First-principles data

r2SCAN predicts that Li3Bi (R3m) has an average volume per atom of 20.8 Å^3/atom.